Ba2BiNbO6 (C2/m) by MACE-MPA-0 (machine-learned potential) → bulk modulus K 126 GPa
tetragonal Bi8Ca4Ni3 (P-4m2), neutral Ni vacancy (site 3 of 3), periodic cell with 30 atoms by LDA → density of electronic states g(E) within roughly 0.4 eV on either side of the Fermi level 0.628 states/eV per atom
orthorhombic Be3GeLi6Si2 (Imm2) by GGA-PBEsol → enthalpy of formation -0.19 eV atom⁻¹
Sc3In2Ga2N7 (R3m), Si substituting for N (site 3 of 7), 14.3% Si by r²SCAN → calculated energy gap between occupied and unoccupied states 0.000 eV
trigonal Nb2SSeSi (P3m1) by HSE06+D3(BJ) → calculated band gap 0.00 eV
12R-Ba4CeMn3O12 by DSH (remark: not the ground state) → calculated largest spacing between adjacent energy levels near the Fermi level 4.441 eV, calculated energy gap between occupied and unoccupied states 4.441 eV, largest single-site spin moment (m_max) 3.228 Bohr magnetons
hexagonal B4VZr (P6/mmm), Y incorporated on the Zr sublattice, sublattice concentration 1/4 by WC → density of electronic states g(E) within roughly 0.4 eV on either side of the Fermi level 0.294 states/eV per atom
tetragonal Cu2In2NiRhZr2 (P-4m2) by OFR2 → density of electronic states g(E) within roughly 0.4 eV on either side of the Fermi level 0.574 states/eV per atom
Sc5In2GaN8 (Cm), P substituting for N (site 7 of 8), 1 in 32 by B3PW91 → calculated largest spacing between adjacent energy levels near the Fermi level 2.464 eV, calculated energy gap between occupied and unoccupied states 2.464 eV
orthorhombic LaLuN4O2Ta2 (Fmm2) by RS-DDH → median ħω of optical transitions 5.536 eV
trigonal strontium zinc oxide (P3121), (10-10) surface plane, film thickness 16.3 Å by MS1 (remark: doubtful: it includes the strain energy of another functional's geometry) → specific surface energy 0.95 J m-2
tetragonal silver tetrabromomercurate (I-42m), (101) surface plane, film thickness 16.1 Å by r²SCAN → electron affinity 5.02 eV
tetragonal INpO (P4/nmm) by rMS-RPBEl → largest single-site spin moment (m_max) 3.925 Bohr magnetons
Cs2AgBiBr6 (I4/mmm), I substituting for Br, 1 in 18 by LAK (remark: doubtful: it includes the strain energy of another functional's geometry) → energy of substitution 0.58 eV
rhombohedral Ir4Ru (R-3m) by GGA-PBEsol → min. optical phonon freq. at Γ (imag. as negative) 82.17 1/cm
triclinic FrO3Sb (P-1), neutral O vacancy, pure-element reservoirs, 30-atom supercell by r2SCAN+D3(BJ)-ATM (remark: doubtful: it relaxed to a cell whose proportions differ from the given one's by over 8%) → ΔEf 3.77 eV
rhombohedral BiI6InRb2 (R3) by r²SCAN → V/N 48.7 Å³/atom
Ta2O5 (Pmmn), Al substituting for Ta, 25% Al by r²SCAN → cell parameter a 3.810 Å, b 12.70 Å, c lattice constant 3.846 Å, average bond length at the dopant site (6 nearest neighbors) 1.906 Å, ΔV/V (per-atom volumes) -3.732 %
hexagonal AlAuC2Nb4 (P-6m2) by GGA-PBEsol → min. optical phonon freq. at Γ (imag. as negative) 72.88 1/cm
cubic C3Sc4 (I-43d), As incorporated on the C sublattice, sublattice concentration 1/12 by GGA-PBEsol → energy of substitution -0.11 eV
chalcopyrite cadmium tin arsenide by r²SCAN → cell parameter a 6.152 Å, c lattice constant 12.00 Å; vs expt.: a = 6.089, c = 11.925 Å (chalcopyrite, 298 K)
tetragonal AuTi2 (I4/mmm) by HSE (remark: doubtful: it includes the strain energy of another functional's geometry) → enthalpy of formation -0.36 eV atom⁻¹
monoclinic AuI6Tl (C2/m) by r²SCAN → me* 0.32 m0
trigonal ordered Hf1.5Zr0.5N (P-3m1), neutral N self-interstitial, pure-element reservoirs, 36-atom supercell by SG4 (remark: doubtful: it includes the strain energy of another functional's geometry) → ΔEf -3.73 eV